First-principles data

amorphous In-Zn mixed oxide with a molar In-to-Zn ratio of 1:5, metal with a share of the trapped electrons at an O vacancy (charge 0); LAK ΔSCF on r2SCAN geometries (remark: not checked against measurements; a learned potential made the glass; some sites may ionize in a larger cell); E$_{b}$(Zn 2p, highest of 9 Zn sites) − E$_{b}$(Zn 2p, defect-free film mean): 0.73 eV; 1-sigma scatter of the Zn 2p core-electron binding energy shift (ΔCEBE) across 9 sites where the atom concerned is zinc: 0.40 eV
clean (0001) surface of ruthenium, reaction Ru(EtCp)2 → C14H17Ru* + H* (by C-H scission; Ru(EtCp)2 = bis(ethylcyclopentadienyl)ruthenium) at a full inhibitor layer of (dimethylamino)trimethylsilane (bound by SiMe3(NMe2) → SiC5H14N* + ½ H2; 1.9 per nm²), surface cell area 1.57 nm²; optB88-vdW//r2SCAN+rVV10 (remark: not checked against measurements; the inhibitors move aside, over an unknown barrier); energy of the adsorbed products relative to the separated reactants: -0.47 eV
bixbyite diindium trioxide [Ia-3, no. 206], vacant oxygen site, most stable configuration of each charge state; hybrid DFT (HSE06) (remark: not checked against measurements); minimum eigenvalue of the elastic dipole tensor P(q = +2), electron chemical potential at the VBM (positive for a defect that expands the host): 1.7 eV; P$_{2}$ (principal elastic dipole components ordered P$_{1}$ ≤ P$_{2}$ ≤ P$_{3}$, positive = expansive), q = +2, E$_{F}$ = E$_{VBM}$: 4.7 eV; largest eigenvalue of the defect force-dipole tensor at charge +2, with the Fermi level at the valence band edge (positive when the defect expands the lattice): 6.2 eV
α-quartz silicon(IV) oxide [P3$_{2}$21, no. 154], defect pair of a substitutional tin impurity at the silicon site and a substitutional magnesium impurity at the silicon site, μ$_{tot}$(q = 0) = 0 μB, μ$_{tot}$(q = -1) = 1 μB; hybrid DFT (HSE06) (remark: it has rearranged away from the named sites); configuration-coordinate difference ΔQ between the q = 0 and q = -1 equilibrium geometries: 11.92 amu^½ Å; largest shift in atomic position between the relaxed 0 and -1 charge states: 0.97 Å
oxygen vacancy near the a-HfO$_{2}$/a-InGaZnO$_{4}$ interface, 1.1 Å into the amorphous HfO2 from interface 1, total charge +2, reaction: H in the O vacancy + H on a nearby anion → the vacancy + H2; hybrid DFT (HSE06) (remark: one path at one site in one model; the H2 is bound to the site; not checked against measurements); energy barrier from the initial state to the transition state: 0.70 eV; reverse energy barrier: 0.06 eV; energy of reaction (final minus initial state): 0.64 eV
hydrogenated amorphous silicon nitride (SiN:H) with 20% H (modelled as Si44N62H26), reaction Si-N + H2 → Si-H + H-N of one molecule with one Si-N bond, at one 1.71 Å bond picked as typical, with the attacked Si bonded to 4 N, and the leaving N to 3 Si at angles of 111° and 131° to the bond, before the molecule comes; r2SCAN+rVV10 (remark: the glass is a bond-switching model); attacked-Si Bader charge: 3.09 e; QTAIM charge of the leaving N atom: -2.32 e
Cl-covered Si(110), reaction AsH3(g) + Cl* → AsH2* + HCl(g) (exchange with a surface group; the two bonds swap partners) at a surface Si atom, 1.25 nm² cell; r2SCAN+rVV10 (remark: not checked against measurements; includes the strain of a crowded layer); binding energy of the reactant to the surface (negative if bound): -0.18 eV; reaction energy after byproduct desorption, relative to the separated reactants: 0.40 eV
wurtzite AlN alloyed with In at 16.7% of the cation sites, (0001) monodomain film, in-plane biaxial strain -3%, a single quasi-random Al$_{40}$In$_{8}$N$_{48}$ configuration; r2SCAN+rVV10 (remark: not checked against measurements); C$_{11}$: 415 GPa; C$_{12}$: 177 GPa; C$_{13}$: 114 GPa; C$_{33}$: 438 GPa; C$_{44}$: 93 GPa
trimolybdenum silicide [Pm-3n, no. 223], isolated [100] wire in vacuum, 0.48 nm in diameter,, 6 atoms per unit cell, composition Mo$_{4}$Si$_{2}$; DFT (r2SCAN) (remark: this method missed its lab check on elements' work functions; counted from a Fermi level inside its gap); work function Φ: 4.38 eV
tungstenite (tungsten(IV) sulfide) [P6$_{3}$/mmc, no. 194], substitutional potassium impurity at the tungsten site; r2SCAN+rVV10 (remark: a lower state may be missing; the spin is unsure); unpaired-spin count for q = -2: 1; K local moment for q = -2 (PAW sphere): 0.03 Bohr magnetons
fluorinated monoclinic ZrO2(-111), with 18.0 F per nm², etch step *ZrF4 + *O + HF(g) + H2O(g) → *ZrF4-F + *O-H + H2O(g) (HF splitting its H-F bond over ZrF4 and O, with H2O as the proton's relay), at a site with one Zr that starts bonded to O at 1.97, O at 1.99, O at 2.24, F at 2.02, F at 2.07, F at 2.16 and F at 2.36 Å, 1.33 nm² cell; r2SCAN+rVV10 (remark: the surface is metastable, as it has a lower form); final-state length of the newly formed Zr–F bond: 1.96 Å; final-state length of the newly formed O–H bond: 1.00 Å
Ti-site-substituted SrTiO$_{3}$ in the perovskite structure (4 Sn per 8 f.u.), one quasi-random cell, stress-free, space group Cc, pseudocubic axes a ≤ b ≤ c, single domain at 0 K and fixed strain; r2SCAN+rVV10 with PBEsol's Born charges and ε∞ (remark: this method missed its lab check; a very soft mode makes the permittivity uncertain along one axis; the cell is polar, so this may be a frozen ferroelectric's response; omits the quantum motion that keeps real SrTiO3 non-polar); mean static dielectric constant ε$_{0}$: 69.3; zero-frequency relative permittivity along a: 136; static dielectric constant along b: 35.9; static dielectric tensor component ε$_{cc}$: 35.9